Calculated properties

When trigonal MgCd2Zn3O6 in #156 (+2% equibiaxial strain in (0001), other strain components zero) is calculated with PBE+D3(BJ), the calculated bandgap energy is 0.30 eV.
We ran LAK on orthorhombic FeVO4 in #65 and found that its calculated bandgap energy is 0.00 eV. Experimentally, FeVO4 (P-1) has an optical gap of 2.1 eV.